Computed values

Formula; Space group; Theory; Calculated band gap [eV]
Ni7Be3Zn2; P4/mmm, tetragonal; DFT (r2SCAN); 0.0
ScMg5Au4; R-3m, rhombohedral; DFT (r2SCAN); 0.0
SbAsO3; P21/c, monoclinic; DFT (r2SCAN); 3.9
LiMo2O4; P-1; r2SCAN+U; 1.2